DFT results

1. strontium hafnium nitride SrHf3N4 (space group No. 194), point defect O_N (6-fold site), 1 in 24: MACE-MPA-0 (machine-learned potential) energy of substitution -1.4 eV
2. Pa (space group No. 139), point defect Zr_Pa, 1 in 32: GGA-PBEsol energy of substitution 0.2 eV
3. intermetallic MnPdNiAu (space group No. 119), point defect Li_Ni, 1 in 8: r2SCAN+rVV10 (remark: doubtful: it includes the strain energy of another functional's geometry) energy of substitution -1.1 eV
4. intermetallic Ta2W3Mo2 (space group No. 12), point defect Hf_Ta, 1 in 8: vdW-DF3-opt1 (remark: doubtful: it includes the strain energy of another functional's geometry) energy of substitution 0.6 eV
5. GaB4P5 (space group Imm2), Al substituting for B (site 1 of 2), 1 in 12: GGA-PBEsol energy of substitution 0.6 eV
6. intermetallic Zr4WZn3 (space group No. 123), point defect Ag_Zn (next to 1 W, 5 Zn and 8 Zr), 1 in 12: SevenNet-l3i5 (machine-learned potential) (remark: doubtful: it relaxed to a cell whose proportions differ from the given one's by over 8%) energy of substitution 0.5 eV
7. intermetallic VZn7 (space group No. 225), point defect Mo_V, 1 in 4: AM05 (remark: doubtful: it includes the strain energy of another functional's geometry) energy of substitution -0.1 eV
8. Yb2InGe2 (space group P4/mbm), Ag substituting for In, 1 in 6: MACE-MPA-0 (machine-learned potential) energy of substitution 0.1 eV
9. CsCl-type CoSi (space group No. 221), point defect Pd_Co, 1 in 16: GGA-PBEsol energy of substitution 1.1 eV
10. Ca2CdBi2 (space group Cmc21), Zn substituting for Cd, 1 in 6: HSE (remark: doubtful: it includes the strain energy of another functional's geometry) energy of substitution 0.1 eV
11. γ-Y2Si2O7, point defect Ga_Si, 1 in 8: HSE energy of substitution 6.2 eV
12. D019 Ti3Sn, point defect Pb_Sn, 1 in 6: AM05 (remark: doubtful: it includes the strain energy of another functional's geometry) energy of substitution 1.0 eV
13. Al4As3Sb (space group No. 121), point defect P_As (site 1 of 2), 1 in 15: HSE energy of substitution -0.1 eV
14. Si11C (space group No. 156), point defect Ge_C, 1 in 4: PET-OMAD-S (machine-learned potential) energy of substitution -2.5 eV
15. ScFe4P2 (space group P42/mnm), Pt substituting for Fe, 1 in 16: rMS-RPBEl (remark: doubtful: it includes the strain energy of another functional's geometry) energy of substitution -0.3 eV
16. intermetallic CaCu2Zn2 (space group No. 139), point defect Ga_Zn, 1 in 10: MS-B86bl (remark: doubtful: it includes the strain energy of another functional's geometry) energy of substitution -0.5 eV
17. Nb4WC2N3 (space group No. 156), point defect F_C (site 1 of 2), 1 in 8: r²SCAN energy of substitution -2.3 eV
18. intermetallic TaAl2 (space group No. 62), point defect Zr_Ta, 1 in 8: r2SCAN+rVV10 energy of substitution -0.6 eV
19. yttrium neptunium antimonide YNpSb2 (space group No. 123), point defect La_Np, 1 in 8: GGA-PBEsol energy of substitution -2.4 eV
20. cesium rubidium cadmium antimonide CsRbCd2Sb2 (space group No. 164), point defect Bi_Sb, 1 in 8: GGA-PBEsol energy of substitution 0.3 eV
21. hafnium tantalum tin sulfide HfTaSnS6 (space group No. 156), point defect I_S (site 3 of 6), 1 in 24: rVV10 energy of substitution 0.6 eV
22. Sn2Ge9Si (space group No. 156), point defect Sb_Sn (site 1 of 2), 1 in 8: SG4 (remark: doubtful) energy of substitution 0.4 eV
23. In3Ga4As2Sb5 (space group No. 1), point defect Ge_As (next to 3 Ga and 1 In), 1 in 4: HSE (remark: doubtful) energy of substitution 1.1 eV
24. TiClI2 (space group No. 40), point defect Zr_Ti, 1 in 8: r²SCAN (remark: doubtful: it includes the strain energy of another functional's geometry) energy of substitution -1.2 eV
25. scandium nickel germanide ScNi6Ge4 (space group No. 187), point defect Bi_Ge (9-fold site), 1 in 12: r2SCAN+SOC (remark: doubtful: it includes the strain energy of another functional's geometry) energy of substitution 2.6 eV
26. intermetallic Zr2PdNi3In2 (space group No. 115), point defect Ti_Zr, 1 in 8: r²SCAN energy of substitution 0.4 eV
27. cubic InP (space group No. 216), point defect Pd_In, 1 in 16: MACE-MPA-0 (machine-learned potential) energy of substitution 0.7 eV
28. rhombohedral BaBiO3 (space group R-3), Mg substituting for Bi (site 1 of 2), 1 in 6: SG4 (remark: doubtful: it includes the strain energy of another functional's geometry) energy of substitution -2.4 eV
29. W3MoS3Se5 (space group No. 156), point defect P_Se (site 1 of 5), 1 in 15: revTPSS (remark: doubtful: it includes the strain energy of another functional's geometry) energy of substitution 1.3 eV
30. calcium copper oxide CaCuO2 (space group No. 123), point defect Zn_Cu, 1 in 8: GGA-PBEsol energy of substitution -0.9 eV
31. L12 Ni3Fe, point defect Mn_Ni, 1 in 24: r²SCAN energy of substitution 0.2 eV
32. intermetallic Ta2Co (space group No. 140), point defect Bi_Ta, 1 in 16: r²SCAN energy of substitution 1.9 eV